{"formula": "Sc/1H-WS2 free-standing monolayer with two adjacent top-face S monovacancies (one Sc atom)", "xc": "RPBE on r2SCAN+rVV10 geometries", "remark": "not checked against measurements", "barrier to pass through the sheet from where it lands (from above) [eV]": 5.40, "barrier to pass through the sheet from where it lands (from below) [eV]": 3.36}
{"formula": "Pb adatom on a free-standing 1H-WSe2 monolayer with two neighbouring V_Se2 column vacancies, top and bottom Se missing in each", "xc": "HSE06+rVV10 on r2SCAN+rVV10 geometries", "remark": "not checked against measurements; leaving the opening costs more", "barrier to pass through the sheet from where it lands [eV]": 1.87}
{"formula": "isolated In atom on suspended defect-free graphene, strained 2% biaxially in tension", "xc": "r2SCAN+rVV10", "remark": "not checked against measurements", "barrier to pass through the sheet from where it lands [eV]": 11.42}
{"formula": "Sc/1H-MoSe2 free-standing monolayer with one Se2 double vacancy, both Se atoms of a column removed (one Sc atom)", "xc": "RPBE on r2SCAN+rVV10 geometries", "remark": "not checked against measurements; leaving the opening costs more", "barrier to pass through the sheet from where it lands [eV]": 2.43}
{"formula": "one Ir atom on free-standing monolayer 1H-WS2 with one W vacancy", "xc": "rev-vdW-DF2 on r2SCAN+rVV10 geometries", "remark": "not checked against measurements; leaving the opening costs more", "barrier to pass through the sheet from where it lands [eV]": 0.09}
{"formula": "one Pt atom on free-standing monolayer 1H-MoS2 with two S vacancies, one in each face and as close as they can be, at 2% biaxial tension", "xc": "r2SCAN+rVV10", "remark": "not checked against measurements; the top is a crossing of two electronic states; leaving the opening costs more", "barrier to pass through the sheet from where it lands [eV]": 1.37}
{"formula": "one B atom on a free-standing trigonal-prismatic (1H) WS2 monolayer with one missing S in each face at the closest possible spacing", "xc": "rev-vdW-DF2 on r2SCAN+rVV10 geometries", "remark": "r2SCAN+rVV10 missed the one such barrier measured; bonds of the sheet break open; only between two bound sites, not for getting free; leaving the opening costs more; partly strain, at r2SCAN+rVV10's lattice constant", "barrier to pass through the sheet from where it lands [eV]": 0.80}
{"formula": "one Se atom on freestanding graphene bearing a divacancy whose 4 pore-rim carbon atoms have been exchanged for N", "xc": "r2SCAN+rVV10", "remark": "r2SCAN+rVV10 missed the one such barrier measured; the top is no saddle, but the path's highest minimum; only between two bound sites, not for getting free", "barrier to pass through the sheet from where it lands [eV]": 0.00}
{"formula": "one Re atom on free-standing monolayer 1H-MoS2 with Re in place of one Mo", "xc": "RPBE on r2SCAN+rVV10 geometries", "remark": "not checked against measurements; assumes that the spin changes freely", "barrier to pass through the sheet from where it lands [eV]": 3.03}
{"formula": "one Cr atom on free-standing pristine monolayer 1H-MoS2, at 6% biaxial tension", "xc": "rev-vdW-DF2 on r2SCAN+rVV10 geometries", "remark": "not checked against measurements; assumes that the spin changes freely", "barrier to pass through the sheet from where it lands [eV]": 0.77}
{"formula": "one N atom on free-standing monolayer h-BN with a four-atom hole (one N and its three neighbours) whose 6 rim atoms each carry one H", "xc": "r2SCAN+rVV10", "remark": "r2SCAN+rVV10 missed the one such barrier measured; the atom falls into the opening, which then holds it; a hop in from further out wasn't calculated; leaving the opening costs more; changing places with one of the sheet's atoms may be far easier", "barrier to pass through the sheet from where it lands [eV]": 0.00}
{"formula": "one V atom on a substrate-free 1T-TiS2 single layer with an isolated S vacancy in the upper atomic plane of S", "xc": "HSE06+rVV10 on r2SCAN+rVV10 geometries", "remark": "not checked against measurements; a trap on the path costs more to leave; assumes that the spin changes freely", "barrier to pass through the sheet from where it lands (from above) [eV]": 1.33, "barrier to pass through the sheet from where it lands (from below) [eV]": 1.85}